Crystal	Space group	System	Method	Remark	Result
RuTi	Pm-3m	vacancy-assisted Ge migration, on Ru's site, paired with a vacancy of Ru	r2SCAN	-	Bader atomic charge of germanium in the transition-state configuration -1.17 e; magnetic moment of Ge at the transition state 0 μ_B; defect relaxation volume in the saddle-point configuration 3.4 Å^3; shortest Ge–Ti separation in the transition-state geometry 2.68 Å; shortest Ge–Ru separation in the transition-state geometry 2.98 Å
alpha-germanium	-	substitutional In dopant complexed with a substitutional N dopant (InGe–NGe), at the measured lattice, charge 0, atom: Ge with 1 N at 2.06 Å and 3 Ge at 2.48 to 2.52 Å, 2.1 Å from the defect	r2SCAN	-	QTAIM atomic charge of Ge in the ground state 0.40 e; Bader charge difference Δq of Ge (defective minus pristine crystal) 0.40 e
Ti2CN	I41/amd	diffusion of Ti-site Ge via Ti vacancies, an ordered alloy	r2SCAN	-	Bader atomic charge of germanium in the transition-state configuration 1.37 e; magnetic moment of Ge at the transition state 0 μ_B; defect relaxation volume in the saddle-point configuration 7.3 Å^3; shortest Ge–C separation in the transition-state geometry 1.92 Å; shortest Ge–N separation in the transition-state geometry 2.03 Å; shortest Ge–Ti separation in the transition-state geometry 2.44 Å
TiTaN2	I41/amd	diffusion of N-site Ge via N vacancies, an ordered alloy	r2SCAN	-	Bader atomic charge of germanium in the transition-state configuration -1.11 e; magnetic moment of Ge at the transition state 0 μ_B; defect relaxation volume in the saddle-point configuration 17.1 Å^3; shortest Ge–Ti separation in the transition-state geometry 2.22 Å; shortest Ge–Ta separation in the transition-state geometry 2.34 Å; shortest Ge–N separation in the transition-state geometry 2.59 Å
an extra Ge atom in amorphous Ta2O5	-	charge +1, mean over cells' lowest sites	r2SCAN	a learned potential made the glass; charge or spin leaves the guest in some cells	Q_B(Ge) 1.18 e; spin moment of the whole cell (N↑ − N↓) 1 μ_B
titanium silicocarbide (Ti3SiC2)	P63/mmc	vacancy-assisted Ge migration, on Si's site, paired with a vacancy of Si	r2SCAN	-	Bader charge of Ge in the lowest-energy configuration -1.03 e; magnetic moment of the germanium atom in the minimum-energy configuration 0 μ_B; relaxation volume in the lowest-energy state 1.6 Å^3; shortest Ge-Ti distance in the lowest-energy state 2.68 Å; shortest Ge-Si distance in the lowest-energy state 3.09 Å
Ge interstitial in a-SiOCN with 11% H	-	charge 0, mean over cells	r2SCAN	the glass is a bond-switching model	atoms-in-molecules charge of Ge in the pre-migration state 0.86 e; initial-state total magnetic moment for migration 0.0 μ_B; distance from Ge to its nearest atom at the start of migration 1.72 Å; strain energy of the glass in the initial state of migration 4.27 eV
hafnium monocarbide (HfC)	Fm-3m	Ge diffusing interstitially	r2SCAN	-	Bader atomic charge of germanium in the transition-state configuration 0.45 e; magnetic moment of Ge at the transition state 0 μ_B; defect relaxation volume in the saddle-point configuration 22.6 Å^3; shortest Ge–C separation in the transition-state geometry 1.84 Å; shortest Ge–Hf separation in the transition-state geometry 2.26 Å
distorted, bare (100) slab of cubic TaN	-	Ge atom (in Cl2Ge; bonded to 2 Cl, and to Ta of the surface) of reacted GeCl4 (split into Cl2Ge (on Ta) and 2 × Cl (on Ta)), coverage 0.65 per nm²	r2SCAN on r2SCAN+rVV10 geometries	the thin slab distorts; the surface is metastable, as it has a lower form; other products may be lower	Q_Bader of Ge (ground state) 0.46 e; Bader atomic charge q(Ge) in the core-hole final state, hole charge counted 0.34 e; adsorbate Bader electron gain in the core-hole state (overstates charge transfer) 0.98